tetragonal Cu2AlFeS4 (copper aluminum iron sulfide) in I-4 | N12 (remark: doubtful) | ΔH_mix relative to CuAlS2 (I-42d) and CuFeS2 (I-42d): 45.60 meV atom⁻¹